Simulation summary

Formula & Symmetry & Case & Functional & Calculated width of the largest electronic gap close to EF [eV] & Calculated occupied-unoccupied gap [eV] \\
\hline
Zr₂Sn₃S₁₀ & P3̄m1, #164 & S_Sn[0] center (site 2 of 2), 45-atom cell & HSE06+D3(BJ) & 1.773 & 1.773 \\
NaLiPo & P4/nmm, #129 & - & DFT (PBEsol) & 1.217 & 1.217 \\